- Ge2SiN4 [Pm], neutral Ge vacancy (site 1 of 4), 42-atom cell, from the pure elements: SevenNet-0 (machine-learned potential) formation energy 8.51 eV
- β-Ge₃N₄ [P6₃/m], neutral Va_N (site 2 of 2), Ge-rich limit, 28-atom supercell: DFT (LDA) formation energy 2.71 eV
- ordered Sn₀.₅Si₀.₅SSe [Pm], neutral Va_S (next to 2 Si and 1 Sn), 24-atom host supercell, chemical potentials taken from the elemental phases: DFT (LDA) (remark: doubtful: it includes the strain energy of another functional's geometry) formation energy 1.54 eV
- dhcp Al [P63/mmc], neutral Al vacancy (site 2 of 2), 48-atom cell, from the pure elements: EAM (force field) formation energy 0.76 eV
- Si₂GeN₄ [P2₁/m], neutral Va_Ge, 28-atom host supercell, chemical potentials taken from the elemental phases: DFT-PBE formation energy 8.78 eV
- HfZr2TiO8 [P-42m], neutral Ti-on-Zr antisite, 24-atom cell, from the pure elements: DFT-PBE formation energy 1.83 eV
- ordered TiTa₀.₅Nb₀.₅Ru₂ [R3̄m], neutral Ru_Ta, 32-atom host supercell, chemical potentials taken from the elemental phases: DFT-PBEsol formation energy 1.10 eV
- rucklidgeite (PbBi₂Te₄), neutral Cuᵢ, 28-atom host supercell, chemical potentials taken from the elemental phases: vdW-DF-C09 (remark: doubtful: it includes the strain energy of another functional's geometry) formation energy 1.30 eV
- Na₂SeO₄ [Fddd], neutral Va_O, 28-atom host supercell, chemical potentials taken from the elemental phases: DFT-PBEsol formation energy 1.38 eV
- KMnBi [P4/nmm], neutral Va_Mn, 24-atom host supercell, chemical potentials taken from the elemental phases: optB88-vdW (remark: doubtful: it includes the strain energy of another functional's geometry) formation energy 0.45 eV
- AgAl [P3m1], neutral Hᵢ, Ag-rich limit, 32-atom supercell: PET-OMat-S (machine-learned potential) formation energy 0.58 eV
- HgTe [P3₂21], neutral Hgᵢ, in-plane strain: +2.25% biaxial, plane: (0001), cell size: 24 atoms, μ_Te at the Te-rich limit: PBE+D3 (remark: doubtful: it includes the strain energy of another functional's geometry) formation energy 1.81 eV
- Ce₂LaO₃ [P3̄m1], neutral Va_Ce, 24-atom host supercell, chemical potentials taken from the elemental phases: MACE-MPA-0 (machine-learned potential) formation energy 2.29 eV
- ordered W₀.₂₅Mo₀.₇₅Se₂ [Pmm2], neutral Se_Mo (site 2 of 3), 24-atom host supercell, chemical potentials taken from the elemental phases: DFT-r2SCAN (remark: doubtful: it includes the strain energy of another functional's geometry) formation energy 5.85 eV
- ordered Zr₀.₅Ti₀.₅N [R3̄m], neutral Ti_Zr, 28-atom host supercell, chemical potentials taken from the elemental phases: DFT-r2SCAN (remark: doubtful: it includes the strain energy of another functional's geometry) formation energy -0.08 eV
- CuBS2 [I-42d], neutral B-on-Cu antisite, 32-atom cell, from the pure elements: DFT-r2SCAN formation energy 4.72 eV